Calculations on ScInN2 (Pmm2) with GW (G₀W₀@PBE) yield a calculated band gap of 2.25 eV.

With AM05, we obtain for a (112̄0)-oriented surface of GaAlAsSb (R3m, #160) (t_film = 6.4 Å) (remark: doubtful: it includes the strain energy of another functional's geometry) a surface energy of 0.59 J/m2.

Calculations on the (0001) surface of Sc2O3 (P-3m1) (16.7 Å film) with DFT-r2SCAN yield a calculated smallest direct gap of 4.502 eV. Measurements on bulk Sc2O3 (Ia-3) find a band gap of 5.7 eV.

With DFT-PBEsol, we obtain for neutral antisite aluminum on the cobalt sublattice (Al_Co) (6-fold site) in Co₂Al₅ (P6₃/mmc, #194) (28-atom supercell) a density of states within about 0.4 eV of the Fermi level of 0.336 states/eV per atom.

Calculations on HfWN₂ (P6̄m2, #187) with PET-OMAD-S (machine-learned potential) yield a lowest optical phonon at the zone centre (negative if imaginary) of 122.7 cm⁻¹.

With PBE0@PBE, we obtain for a slab model of the (112̄0) surface of CsKBr₂ (ca. 7 Å thick, outermost cesium exchanged for thallium) a calculated smallest direct gap of 5.120 eV.

With DFT-PBE, we obtain for a (101)-oriented surface of AuTl₂ (I4/mcm, #140) (t_film = 9.1 Å) a mean distance to the nearest neighbour of 2.950 Å, a distance between the film's outermost nuclei of 7.811 Å and a shortest distance between two atoms of 2.846 Å.

With DFT (LDA), we obtain for substitutional antimony on the silicon site (Sb_Si) (next to 1 C) in Si₃CGe₂ (P3m1, #156) (1 of 12 replaced) (remark: doubtful: it includes the strain energy of another functional's geometry) a substitution energy of 1.64 eV.

With rVV10, we obtain for a two-dimensional (2D) nanosheet of CrSiTe₃ (R3̄, #148) (3-layer) a cleavage energy of 0.38 J/m2.

With DFT-PBE, we obtain for a two-dimensional (2D) nanosheet of Ga₆Te₅Se (remark: doubtful) an ionization energy of 5.32 eV.

With DFT (LDA), we obtain for Pt substituting for Au in AuSb2 (Pa-3) (1 in 8) a substitution energy of -1.08 eV.

Calculations on a slab model of the (110) surface of NbRh (ca. 8 Å thick, outermost rhodium exchanged for copper) with DFT-PBEsol yield a mean distance to the nearest neighbour of 2.641 Å, a height between the outermost atoms of 5.704 Å and a distance from a replaced site to the nearest atom of the rest of the film of 2.656 Å.

Calculations on a slab model of the (0001) surface of ScCd₃ (ca. 10 Å thick, outermost cadmium exchanged for magnesium) with DFT-PBEsol (remark: doubtful) yield a density of states within about 0.2 eV of the Fermi level of 0.746 states/eV per atom.

Calculations on TaSnSe4 (P2/m) with r²SCAN+rVV10 yield a volume of 25.1 Å³/atom.

With DFT-PBEsol, we obtain for substitutional sulfur on the tellurium site (S_Te) in wurtzite MgTe (1 of 18 replaced) a lattice constant a of 4.531 Å, a lattice constant c of 7.355 Å, a mean distance from the doped site to its 4 nearest neighbours of 2.504 Å and a change in volume per atom of -2.168 %.

Calculations on neutral antisite lithium on the mercury sublattice (Li_Hg) (14-fold site) in Li₄MgHg₂Ge (R3m, #160) (32-atom host supercell, chemical potentials taken from the elemental phases) with SevenNet-0 (machine-learned potential) yield a defect formation energy of -0.11 eV.

Calculations on a (010)-oriented surface of CoNiSi₂ (Pmn2₁, #31) (t_film = 15.5 Å) with DFT-r2SCAN yield a density of states within about 0.2 eV of the Fermi level of 0.504 states/eV per atom.

Calculations on a sheet of WMoTe4 (Cm) (1 layer) with PBE+D3(BJ) yield an ionization energy of 4.75 eV.

With SCAN, we obtain for a neutral O vacancy (next to 1 Sb and 2 Zn) in ZnSb2O4 (P42/mbc) (28-atom cell, from the pure elements) (remark: doubtful: it includes the strain energy of another functional's geometry) a defect formation energy of 4.12 eV.

Calculations on a (112̄0)-oriented surface of Ag₂TaNbO₆ (R3̄, #148) (t_film = 8.2 Å) with DFT (LDA) yield an ionization energy of 6.29 eV.

Calculations on the (100) surface of Ga4AlPAs4 (I-4m2) (6.0 Å film) with DFT-PBEsol yield a mean distance to the nearest neighbour of 2.416 Å, a distance between the film's outermost nuclei of 4.511 Å and a shortest distance between two atoms of 2.355 Å.

Calculations on the (010) surface of Sr3P4 (Fdd2) (12.9 Å film) with DFT-r2SCAN yield an electron affinity of 2.20 eV.

Calculations on a (110)-oriented surface of Heusler Ru₂FeSn (t_film = 6.5 Å) with SevenNet-l3i5 (machine-learned potential) yield a surface energy of 1.63 J/m2.

With WC, we obtain for a (110)-oriented surface of V₂WTi (Fm3̄m, #225) (t_film = 4.3 Å) a density of states within about 0.2 eV of the Fermi level of 1.658 states/eV per atom.